First-principles data

r²SCAN predicts that a (11-20)-oriented surface of hexagonal AlC2Hf4Te in P-6m2 (5.0 Å thick) has a vacuum work function of 3.76 eV.
r²SCAN gives the point defect Cd(Au) (site 1 of 3) in orthorhombic AlAu3Y4 in Pmm2 (substitution level 1/12) a density of electronic states g(E) within roughly 0.4 eV on either side of the Fermi level of 0.776 states/eV per atom.